rev-vdW-DF2//r²SCAN+rVV10 predicts that the reaction Hf* + 4 F* + H2(g) → Hf vacancy + HfHF3(g) + HF(g) at a top Hf atom (originally bonded to 6 F; already out on the surface, 6.3 Å from its lattice site) on fluorinated monoclinic HfO2(-111), with 18.3 F per nm² (in a rebuilt form of the surface, 1.31 nm² cell) (remark: r2SCAN+rVV10 missed its lab check on which materials etch; the surface has many rebuilt forms, and lower ones may exist; the surface is metastable, as it has a lower form) has an overall reaction energy per atom removed of 4.10 eV. r²SCAN+rVV10 gives the reaction Zr* + 4 F* + 3 SiI4(g) → Zr vacancy + ZrFI3(g) + 3 SiFI3(g) at a top Zr atom (originally bonded to 6 F) on β-phase ZrF4(-111) (periodic surface cell, 1.80 nm² in area) (remark: this method missed its lab check on which materials etch) an overall reaction energy per atom removed of 1.91 eV. rev-vdW-DF2//r²SCAN+rVV10 gives the etch reaction SnF4(s) + 2 CH3OH(g) → SnF2(OCH3)2(g) + 2 HF(g) of bulk SnF4 (I4/mmm) (remark: only r2SCAN+rVV10 has a lab check's verdict) an overall reaction energy per atom removed of 1.88 eV. ωB97M-V//r²SCAN+rVV10 predicts that the reaction Ba* + 2 F* + PMe3(g) → Ba vacancy + BaF2(PMe3)(g) at a top Ba atom (originally bonded to 7 F) on (111)-oriented BaF2 surface (periodic surface cell, 1.48 nm² in area) (remark: not checked against measurements) has an overall reaction energy per atom removed of 5.58 eV. HSE06-D3(BJ)//r²SCAN+rVV10 gives the reaction Ga* + 3 F* + 3 C2H6(g) → Ga(C2H5)3(g) + 3 HF(g) at the added Ga atom (originally bonded to 6 F) on GaF3(01-12) with one added GaF3 unit (2.01 nm² cell) (remark: r2SCAN+rVV10 missed its lab check on which materials etch) an overall reaction energy per atom removed of 5.38 eV. ωB97M-V//r²SCAN+rVV10 predicts that the reaction Sn* + 4 F* + 3 Si(CH3)3(OCH3)(g) → Sn vacancy + SnF(OCH3)3(g) + 3 SiF(CH3)3(g) at a top Sn atom (originally bonded to 5 O and 1 F) on fluorinated rutile SnO2(110), with 9.3 F per nm² (1.29 nm² cell) (remark: r2SCAN+rVV10 missed its lab check on which materials etch; sensitive to the slab's thickness; the last uptake includes an O atom's return to its site) has an overall reaction energy per atom removed of 5.23 eV. HSE06-D3(BJ)//r²SCAN+rVV10 gives the etch reaction PbF2(s) + 2 H2(g) → PbH2(g) + 2 HF(g) of PbF2(s) (Fm-3m) (remark: only r2SCAN+rVV10 has a lab check's verdict) an overall reaction energy per atom removed of 4.23 eV. HSE06-D3(BJ)//r²SCAN+rVV10 predicts that the etch reaction AlF3(s) + PEt3(g) → AlF3(PEt3)(g) of AlF3(s) (R-3c) (remark: only r2SCAN+rVV10 has a lab check's verdict) has an overall reaction energy per atom removed of 1.36 eV. r²SCAN+rVV10 gives the reaction Zr* + 4 F* + 3 CH3COOH(g) → Zr vacancy + ZrF(CH3COO)3(g) + 3 HF(g) at a top Zr atom (originally bonded to 6 F) on β-ZrF4(100) (1.54 nm² cell) (remark: this method missed its lab check on which materials etch) an overall reaction energy per atom removed of 3.66 eV. r²SCAN+rVV10 predicts that the reaction Pd* + 2 Cl* + 2 NMe3(g) → Pd vacancy + PdCl2(NMe3)2(g) at a top Pd atom (originally bonded to 4 Cl) on (110)-oriented α-PdCl2 (periodic surface cell, 1.55 nm² in area) (remark: not checked against measurements) has an overall reaction energy per atom removed of 1.54 eV. RPBE//r²SCAN+rVV10 gives the reaction Hf* + 4 Cl* + 2 SMe2(g) → Hf vacancy + HfCl4(SMe2)2(g) at a top Hf atom (originally bonded to 4 O and 3 Cl) on chlorinated (-111) facet of m-HfO2 carrying 9.2 Cl per square nanometre (periodic surface cell, 1.31 nm² in area) (remark: not checked against measurements; includes the strain of a crowded layer; may include a rearrangement of the surface) an overall reaction energy per atom removed of -2.93 eV. HSE06-D3(BJ)//r²SCAN+rVV10 predicts that the etch reaction AgCl(s) + C2H6(g) → Ag(C2H5)(g) + HCl(g) of AgCl(s) (Fm-3m) (remark: only r2SCAN+rVV10 has a lab check's verdict) has an overall reaction energy per atom removed of 4.01 eV.